{"compound": "InScNP", "space_group": "P3m1", "system": "using the InScNAs cell parameters", "method": "GGA-PBE", "avg. NN distance rNN [angstrom]": 2.317, "mean bond length between the P site and its 4 nearest neighbours [angstrom]": 2.545}
{"compound": "Ti3Ru5RhAl3", "space_group": "P4mm", "method": "DFT-LDA", "density of electronic states g(E) within roughly 0.4 eV on either side of the Fermi level [states/eV per atom]": 0.452}